First-principles data

CeMg$_{4}$N$_{4}$ in C2/m, No. 12; DFT (r2SCAN); E$_{form}$: -1.0 eV per atom
SrAcAsSe in R3m; r2SCAN+rVV10; E$_{form}$: -2.0 eV per atom